DFT results

formula & space group & system & theory & remark & result \\
\hline
F on O's site in amorphous InGaZnO4 of low density (5.53 g/cm³) & - & at an O site originally bonded to In at 2.13 Å, In at 2.16 Å, In at 2.22 Å, In at 2.34 Å, Fermi level at the conduction band minimum, against ½F2 and ½O2 & HISS & a learned potential made the glass; not checked against measurements; one site in one model; the ion has left its site, so it's more like an interstitial near a neutral vacancy; includes a lasting rearrangement of the glass & E_f (q = -1) -0.67 eV \\
CH2C(OH)CHCO adsorbed on Ru(0001) & - & - & r2SCAN+rVV10//rev-vdW-DF2 & the same calculation in rev-vdW-DF2 missed its lab check & E_ads (negative if bound) -4.00 eV; ΔE_f (vs. CH4(g), H2O(g), H2(g)) 3.82 eV \\
MoOCl4(ads) on NH-precovered Mo(110) with a NH areal density of 10.7 × 10^14 cm⁻² & - & in-plane cell area 1.12 nm² & r2SCAN+rVV10//rev-vdW-DF2 & the same calculation in rev-vdW-DF2 missed its lab check on clean surfaces; the layer rearranges into a higher form than its reference, and a lower one may exist & E_ads (negative if bound) -4.04 eV \\
sapphire (alumina) & - & defect pair of an interstitial hydrogen atom and a carbon dopant on an aluminum site, charge +1, spin 1/2, about C1 symmetry, nucleus: Al with 6 O at 1.76 to 2.17 Å, 3.14 Å from the atom with the most spin & HSE06 hybrid DFT & this charge is never the stable one; the isotropic part lacks core polarization & isotropic hyperfine parameter a for ²⁷Al 13.6 MHz; axial part b of the aluminum-27 hyperfine interaction (A∥ = A_iso + 2b) 1.42 MHz \\
a-In–Ga–Zn–O with cation ratio In:Ga:Zn = 4:1:1 & - & O atom (neighbours In at 2.10 Å (which has 5 O), In at 2.12 Å (5 O), In at 2.20 Å (5 O); 5.63 Å from the defect) at an O vacancy holding one H (charge 0; as H on metal; the missing O was bonded to 2 In, 1 Ga and 1 Zn; nearest metals Zn at 2.0 Å, In at 2.3 Å, In at 2.3 Å, Ga at 2.3 Å and Ga at 3.3 Å) & LAK on r2SCAN geometries & not checked against measurements; a learned potential made the glass; it may ionize in a larger cell; this form is never the stable one in HSE06 & isotropic component of the ¹⁷O hyperfine tensor -62.8 MHz; principal ¹⁷O HFCC (smallest in magnitude) -53.8 MHz; ¹⁷O hyperfine principal value (intermediate in magnitude) -54.1 MHz; largest-magnitude principal component of the oxygen-17 hyperfine interaction -80.4 MHz \\
α-cristobalite SiO2(101) with 4.9 single silanols per nm² & - & band of the Hf-Cl stretch of Cl bonded to Hf (one mode per cell) at the reacting site after the step Hf-O-H* + HfCl4 → Hf-O-HfCl3* + HCl (earlier: HfCl4 binds at O-H and loses Cl as HCl, then H2O replaces the grafted group's Cl with OH, releasing HCl (three times)), 1.6 nm² cell & DFT (PBEsol) & not checked against measurements; the product may have lower forms; less sure, as it couples to atoms that were held; rough, from few k-points & IR band intensity per simulation cell (sum over both field directions parallel to the surface) 72 km/mol \\
reaction cyclo[C(CH2CH3)(SiH2)CHCHCHCH]* → (EtCp)* + SiH2* on Ni/Si-terminated NiSi(010) (axes b < a < c) & - & - & harmonic transition-state theory on r2SCAN+rVV10//rev-vdW-DF2 & the same calculation in rev-vdW-DF2 missed its lab check on barriers & log10 k_fwd (s⁻¹) at 200 °C 5.2; log10 k_fwd (s⁻¹) at 300 °C 6.6; log10 k_fwd (s⁻¹) at 400 °C 7.6; log10 of the reverse rate constant in s⁻¹ at 300 °C, per site at unit coverages 0.6 \\
hafnium oxide & Pca2_1, No. 29 & tantalum dopant on a hafnium site, spin magnetic moments of 2 and 1 μB in charge states -1 and -2, respectively & HISS & one charge is never the lowest (negative U); such values missed their lab check & vertical optical ionization energy, electron to the conduction band, initial charge state -2 2.61 eV; vertical emission energy for radiative hole capture at charge state -2 4.36 eV \\